Simulation summary

compound, system, theory, remark, result
(2×1) dimer reconstruction of silicon (100) bearing one chemisorbed hydrogen atom on each dimer atom, "reaction Si-H* + Si2Cl6 → Si-Cl* + SiH(SiCl3)Cl2 (ligand's swap with surface hydrogen; SiCl3 = trichlorosilyl), 1.18 nm² cell", transition-state theory on rev-vdW-DF2//r2SCAN+rVV10, not checked against measurements, "log10 of the rate of crossing the barrier in s⁻¹ (from the gas at 1 Torr, per free site, 100 °C) -11.5; log10 of the rate of crossing the barrier in s⁻¹ (from the gas at 1 Torr, per free site, 200 °C) -9.0; log10 of the rate of crossing the barrier in s⁻¹ (from the gas at 1 Torr, per free site, 300 °C) -7.3; log10 of the rate of crossing the barrier in s⁻¹ (from the gas at 1 Torr, per free site, 400 °C) -6.1; log10 of the rate constant of crossing the barrier in s⁻¹ (from the adsorbed state, 100 °C) -5.3; log10 of the rate constant of crossing the barrier in s⁻¹ (from the adsorbed state, 200 °C) -1.5"
low-cristobalite SiO2(101) with 4.9 single silanol groups per square nanometre, "reaction O-SiH(NMe2)2* + H → O-SiH(NMe2)(NMeCH2)* + H2 (hydrogen abstraction by a radical; following O-H* + SiH(NMe2)3 → O-SiH(NMe2)2* + HNMe2; the grafted Si is bonded to one O of the surface), 1.63 nm² cell", transition-state theory on ωB97M-V//r2SCAN+rVV10 with a CCSD(T) cluster correction, not checked against measurements, "log10 of the rate of crossing the barrier in s⁻¹ (from the gas at 1 Torr, per free site, 100 °C) 1.5; log10 of the rate of crossing the barrier in s⁻¹ (from the gas at 1 Torr, per free site, 200 °C) 2.3; log10 of the rate of crossing the barrier in s⁻¹ (from the gas at 1 Torr, per free site, 300 °C) 2.8; log10 of the rate of crossing the barrier in s⁻¹ (from the gas at 1 Torr, per free site, 400 °C) 3.2"